clean bixbyite In2O3(111) surface, O atom (bonded to H and C, and to In of the surface; donating an H bond to O) of intact adsorbed iPrOH, θ = 0.56 nm⁻² by PBEsol ΔSCF on r2SCAN+rVV10 geometries (remark: not checked against measurements) → O 1s binding energy shift referenced to the O bonded to H and C in gas-phase isopropyl alcohol -0.65 eV
clean Ge(100)-p(2×2) with buckled dimers, reaction MoO2Cl2 → MoO2Cl* + Cl* (dissociative adsorption), lateral cell area of 1.28 nm² by HSE06-D3(BJ)//r2SCAN+rVV10 (remark: not checked against measurements; its electronic state is in doubt) → reaction energy relative to the separated reactants -2.08 eV
Cl on N's site beside a vacancy of N in free-standing monolayer h-BN by HSE06 (remark: such sites, shapes and spins missed their lab check) → overall spin moment when the charge is 0 1 μB, Cl–B bond length to the nearest neighbor (q = 0) 1.83 angstrom, net Bader charge of Cl in the 0 charge state -0.71 e, overall spin moment when the charge is -1 0.0 μB, Cl–B bond length to the nearest neighbor (q = -1) 1.94 angstrom, net Bader charge of Cl in the -1 charge state -0.73 e
gaseous V(NCO)4⁻, anion of: tetrakis(isocyanato)vanadium by ωB97M-V//ωB97X-D3(BJ) → ground-state spin multiplicity (2S + 1) 3
hydroxylated β-Ga2O3(010), with 5.8 terminal OH and 5.8 bridging OH per nm², reaction O-H* + O-Ga(NMe2)2* → (O)2Ga(NMe2)* + HNMe2 (later ligand exchange; following O-H* + Ga(NMe2)3 → O-Ga(NMe2)2* + HNMe2; the grafted Ga is bonded to one O and one OH of the surface), 1.37 nm² cell by ωB97M-V//r2SCAN+rVV10 (remark: not checked against measurements) → reaction energy to the separated products at the best site found 0.82 eV
hafnia (space group Pca21, No. 29), C on the O site complexed with Zr on the Hf site, charge +1, spin 1/2, on the O site with 4 Hf at a mean 2.18 Å, about C1 symmetry, nucleus: Hf with 6 O at 2.05 to 2.24 Å and 1 C at 2.36 Å, 2.36 Å from the atom with the most spin by r2SCAN on HSE06 geometries (remark: the electron may be partly the host's own) → Voronoi atomic spin population ρ 0.053 electrons
substitutional defect (NH3)_Se in an unsupported 2H-WSe2 monolayer by rev-vdW-DF2 (remark: such values missed their lab check) → (2+/1+) defect level above the top of the valence band 0.05 eV, (2+/1+) defect level below the bottom of the conduction band 1.55 eV, vacuum-aligned ε(+2/+1) -5.27 eV
tantalum mononitride (space group P-62m, No. 189), V_N–C complex, C coordinated by 5 Ta, vacancy formation energy included, referenced to diamond and elemental N by RPBE on rescaled r2SCAN geometries (remark: not checked against measurements) → dissolution energy neglecting zero-point vibrations 0.68 eV
Co(0001) surface, no adsorbates or surface termination groups, reaction NMe2* → NMe* + CH3* (ligand's decomposition on a metal; following HNMe2 → NMe2* + H), lateral cell area of 0.84 nm² by r2SCAN+rVV10 → E_ZPE(TS) − E_ZPE(initial state) -0.08 eV, ΔZPE of reaction -0.11 eV
La-substituted polar orthorhombic ZrO2 with La on 6.25% of cation sites and 1.56% of the O sites vacant to compensate it, (111) film with εxx = εyy = +1% in the film plane, one Zr30La2O63 SQS supercell, all polar units switched together via the tetragonal phase by LDA (remark: the same calculation in r2SCAN+rVV10 missed its lab check; the tetragonal structure is distorted; real films switch at far lower fields) → Ec,int from the path's maximum slope, forward direction 7.9 MV/cm, backward-switching intrinsic Ec, from the steepest gradient of the energy–polarization path 5.5 MV/cm
niobium trialuminide (space group I4/mmm, No. 139), Ga on the Nb site, chemical potentials bounded by the elemental phases or spontaneous vacancy formation, competing compounds not considered by optB86b-vdW on r2SCAN geometries (remark: not checked against measurements) → dissolution energy of Ga from bulk Ga (Nb-rich) 3.27 eV, dissolution energy of Ga from bulk Ga (Al-rich) 1.60 eV
HZO (space group Pc, No. 7), F on the O site complexed with Sr on the Hf site, polar orthorhombic phase, Hf and Zr in alternate (001) planes, charge 0, spin 1/2, on the O site with 2 Hf and 1 Zr at a mean 2.11 Å, about C1 symmetry, nucleus: Sr with 1 F at 2.25 Å and 7 O at 2.31 to 3.13 Å, part of the defect, 4.67 Å from the atom with the most spin by HSE06 (remark: this charge is never the stable one; the defect's images may have set the spin's place) → Nf↑ − Nf↓ in the atom's PAW sphere 0.001 electrons